DFT results

- HfPtAl in P-62c: r²SCAN DOS within ~0.4 eV of EF 0.364 states/eV per atom
- AuHS in Aem2, ultrathin sheet, 1 layer thick: HSE06+D3 theoretical Eg (direct) 3.137 eV
- Sc3Zr2N4 (10-11) surface in R-3m, film 11.0 angstroms in thickness: vdW-DF3-opt2 (remark: doubtful: it includes the strain energy of another functional's geometry) specific surface energy 2.84 J/m2
- HfTiPt2Se8 in C2, sheet, 1 layer: GGA-PBEsol (remark: doubtful: it includes the strain energy of another functional's geometry) enthalpy of formation -0.73 eV atom⁻¹
- α-lithium azide: HSE minimum interatomic distance 1.164 angstrom
- Ag4Al7 (001) surface in C2/m, film 19.7 angstroms in thickness: r²SCAN electron work function 4.35 eV
- GaAl2As3 in Pmn21, (100) surface, 6.0 Å film: r²SCAN theoretical energy gap 0.63 eV
- Nb2CuAl3 in R-3m, neutral point defect V_Al, 24 atoms per supercell: HSE theoretical occupied-unoccupied gap 0.000 eV
- Zn3V2O8 (trizinc divanadate) in Cmce, point defect Ir_V, substitution level 1/4: SCAN+rVV10 (remark: doubtful: it includes the strain energy of another functional's geometry) ΔE_sub 8.93 eV
- Zr4GaSb in P4/mcc: HSE DOS within ~0.4 eV of EF 0.496 states/eV per atom
- In7As5Sb2 in Immm, neutral As vacancy (site 1 of 3), 28-atom cell: DFT-LDA DOS within ~0.4 eV of EF 0.457 states/eV per atom
- GdRuSi (100) surface in P4/nmm, film 10.4 angstroms in thickness: GGA-PBEsol net magnetic moment μ 2.43 μ_B/atom